DFT results

the reaction CHCHCH* + O* → CHCHC* + OH* on Rh(211) by harmonic transition-state theory on RPBE//rev-vdW-DF2 => log10 of the forward rate constant in s⁻¹ at 200 °C, per site at unit coverages 1.5, log10 of the forward rate constant in s⁻¹ at 300 °C, per site at unit coverages 3.5, log10 of the forward rate constant in s⁻¹ at 400 °C, per site at unit coverages 4.9, log10 of the reverse rate constant in s⁻¹ at 300 °C, per site at unit coverages -3.0
decomposition of surface-bound CH2CHCC to surface-bound CHCHCC and hydrogen adatom on Mo(111) by harmonic transition-state theory on RPBE//rev-vdW-DF2 => log10 of the forward rate constant in s⁻¹ at 200 °C 6.6, log10 of the forward rate constant in s⁻¹ at 300 °C 7.7, log10 of the forward rate constant in s⁻¹ at 400 °C 8.4, log10 of the reverse rate constant in s⁻¹ at 300 °C, per site at unit coverages 4.7
surface decomposition of SiHOCH3* to SiOCH3* + H* on the Si termination of TaSi2(10-12) by harmonic transition-state theory on r2SCAN+rVV10//rev-vdW-DF2 (remark: the same calculation in rev-vdW-DF2 missed its lab check on barriers; the surface itself rearranges) => log10 of the forward rate constant in s⁻¹ at 200 °C 12.7, log10 of the forward rate constant in s⁻¹ at 300 °C 12.8, log10 of the forward rate constant in s⁻¹ at 400 °C 12.9
dissociation of adsorbed Al(N(CH3)2)F2 into adsorbed Al(N(CH3)2)F and F on Al/Co-terminated CoAl(110) by harmonic transition-state theory on rev-vdW-DF2 (remark: this method missed its lab check on barriers; no saddle was found on the path) => log10 of the forward rate constant in s⁻¹ at 200 °C 6.8, log10 of the forward rate constant in s⁻¹ at 300 °C 8.2, log10 of the forward rate constant in s⁻¹ at 400 °C 9.1, log10 of the reverse rate constant in s⁻¹ at 300 °C, per site at unit coverages 12.6, log10 of the reactive sticking coefficient at 300 °C 0.0